First-principles data

- LiRbSiF6 (P312, no. 149): evGW@r2SCAN calculated smallest valence-to-conduction band gap at the same k-point 12.88 eV
- GaInB4As6 (Cm, no. 8), uniaxially strained by -3% along [001]: PBE0 calculated smallest valence-to-conduction band gap at the same k-point 1.677 eV
- BaGe4O9 (P321), -1.6% biaxial strain in the (11-20) plane: SG4 calculated smallest valence-to-conduction band gap at the same k-point 3.407 eV
- disodium cyanamide (C2/m, no. 12), biaxial ε_∥ = +1%, (001) plane: SCAN0 (remark: doubtful: the differences between the cells may be largely numerical noise or rounding) calculated smallest valence-to-conduction band gap at the same k-point 5.352 eV